Calculated properties

ScFeCl$_{6}$ (scandium iron chloride), ultrathin sheet, isotropic in-plane strain of +2%
functional: DFT-HSE06
largest on-site spin moment: 4.084 μ_B

InBP2 in R3m, at 3 GPa
functional: DFT-PBEsol
unit-cell edge length a: 3.567 Å
lattice constant c: 18.74 Å
mass per unit volume: 4.525 g/cm3
⟨d$_{NN}$⟩: 2.100 Å
shortest B–neighbor distance in the first coordination shell: 1.923 Å
maximum first-shell B–neighbour separation r$_{max}$: 2.138 Å